DFT results

Compound	Space group	Functional	Result
cesium sodium iron fluoride (Cs2NaFeF6)	Fm-3m	r2SCAN	magnetic moment 0.50 μB/atom
magnesium scandium hafnium oxide (MgSc2HfO6)	R3	PBEsol	V/N 11.5 Å³ per atom